Simulation summary

formula & symmetry & case & theory & remark & result \\
\hline
In2Ga4PAs5 & P3m1 & - & DD-r2SCANH & - & theoretical largest gap near E_F 0.857 eV; theoretical E_LUMO − E_HOMO 0.857 eV \\
trigonal ordered In0.5Ga0.5P0.75As0.25 & P3m1 & (11-20)-oriented surface, 8.0 Å thick & HISS & - & ionisation energy 5.95 eV \\
monoclinic Mo5Nb6Ge & C2/m & Ta_Mo (site 3 of 3), on 1 of 10 sublattice sites & DFT-HSE06 & - & density of electronic states g(E) within roughly 0.4 eV on either side of the Fermi level 0.510 states/eV per atom \\
rhombohedral Au2PtBa6P & R3 & V_Au⁰ (site 2 of 2), periodic cell with 40 atoms & DFT-PBEsol & - & density of electronic states g(E) within roughly 0.4 eV on either side of the Fermi level 0.782 states/eV per atom \\
triclinic Ga2HgS2Se2 & P1 & V_Ga⁰ (site 1 of 2), periodic cell with 35 atoms & DFT-PBEsol & - & total spin magnetic moment of the cell 1 Bohr magnetons; maximum spin magnetic moment on a single atom 0.279 Bohr magnetons \\
orthorhombic FeSr2BaO5 & Immm & (010)-oriented surface, 5.8 Å thick & DFT-r2SCAN & doubtful & net magnetization 0.44 μB/atom \\
monoclinic Sc2I3 & C2/m & Ti_Sc (4-fold site), Ti doping level: 25% & r2SCANh & - & theoretical largest gap near E_F 0.894 eV; theoretical E_LUMO − E_HOMO 0.894 eV; total spin magnetic moment of the cell 1 Bohr magnetons; maximum spin magnetic moment on a single atom 1.090 Bohr magnetons \\
Ti2MnF9 & P-3m1 & O substituting for F (next to 1 Mn and 1 Ti), 1 in 27 & DFT-r2SCAN & - & total spin magnetic moment of the cell 17 Bohr magnetons; maximum spin magnetic moment on a single atom 4.373 Bohr magnetons \\